Q: What does B3LYP-D4/C-PCM with no outer waters give for aqueous [Ce(HO2)(O2)(H2O)5]⁺ (roughly capped square antiprismatic, singlet, ligand bound by 3 O and 1 OH, protonated at coordinated O; ligand, in any protonation state: peroxide)?
A: The distance from the cerium center to the ligand's closest coordinating oxygen is 2.167 Å, the longest Ce–O(L) distance is 2.257 Å, the bond length from Ce to the ligand's OH is 2.549 Å, the distance from Ce to the nearest coordinated water oxygen is 2.544 Å and the longest Ce–water bond distance is 2.581 Å.